[r²SCAN+rVV10] ReAsF [P-6m2], at 0.5 GPa: density of states within about 0.2 eV of the Fermi level = 0.684 states/eV per atom
[DFT-PBE] cubic Co₂VGe [Fm-3m], using the VCo₂Si cell parameters: net moment = 0.74 μB per atom
[DFT-r2SCAN] ilmenite-type manganese metagermanate [R-3], uniaxially strained by -3.6% along [0001], zero transverse strain: net moment = 0.00 μB per atom
[GFN1-xTB (tight binding)] monoclinic B₃N₂P [Cm], uniaxial strain ∥ [010]: -1.2%: volume = 7.8 Å³ per atom
[DFT-PBE] orthorhombic CdCaAsCl [Pmm2], P = 1 GPa: volume = 25.1 Å³ per atom
[DFT-PBEsol] monoclinic Mo₃W₄ [C2/m]: calculated band gap = 0.00 eV
[DFT-PBEsol] D03 NiFe₃, P = 12 GPa: volume = 10.5 Å³ per atom
[DFT-PBEsol] trigonal Si₂CGe [P3m1]: lowest optical phonon at the zone centre (negative if imaginary) = 102.8 cm⁻¹
[WC] TaNb3VN5 [R3m], at 8 GPa: density of states within about 0.2 eV of the Fermi level = 0.530 states/eV per atom
[rev-vdW-DF2] rhombohedral GeBi₂S₂Te₂ [R-3m]: density = 7.093 g/cm³, mean distance to the nearest neighbour = 2.896 Å, lattice constant a = 4.103 Å, lattice constant c = 39.01 Å, mean distance from the Bi site to its 3 nearest neighbours = 3.024 Å
[DFT-PBE] tetragonal NbNa₃O₈ [I-42m] (remark: doubtful): hole mass (harmonic mean over directions) = 5.783 m_e
[SCAN] cubic Ru₂Th [Fd-3m], under biaxial strain of +2% in the (001) plane, other dimensions fixed: density of states within about 0.2 eV of the Fermi level = 1.170 states/eV per atom
[r²SCAN+D3(BJ)-ATM] trigonal ordered Mg₀.₂₅Zn₀.₇₅O [P3m1]: lowest optical phonon at the zone centre (negative if imaginary) = 73.78 cm⁻¹, mean electronic relative permittivity = 3.830, long-wavelength refractive index (mean over directions) = 1.957
[PBE+D3(BJ)+SOC] tetragonal Si₃CGe₂ [I-4m2]: density of states within about 0.2 eV of the Fermi level = 0.079 states/eV per atom
[PET-MAD-S 1.6 (machine-learned potential)] orthorhombic In₆P₅As [C222]: volume = 26.2 Å³ per atom
[PBE+D3(BJ)] tetragonal SrK₂H₂I₂ [P4/mmm], P = 4 GPa: lattice constant a = 4.512 Å, lattice constant c = 9.818 Å, density = 3.503 g/cm³, mean distance to the nearest neighbour = 2.748 Å, mean distance from the I site to its 10 nearest neighbours = 3.553 Å